{"formula": "second transition state (TS2) in the mechanism by which HF cleaves the Zn–Te bond of Zn(OH)(H₂O)₂-TeH (a cluster representing ZnTe) in water", "case": "3 further explicit waters, etchant at 1 mol/L, a path on which the metal first binds the new group; at this point: Zn-Te breaks", "xc": "B3LYP-D4/C-PCM", "remark": "a structure keeps a stray imaginary mode", "distance between the central Zn and the leaving Te [Å]": 3.520, "absolute value of the imaginary frequency [cm-1]": 56}